Computed values

Within r²SCAN, orthorhombic Ga2SnSrZn in Imm2, #44 is found to have a hyperbolic spectral bandwidth Δ(ħω) of 0.40 eV and an average imaginary part of the interband relative permittivity (800–2500 nm) of 34.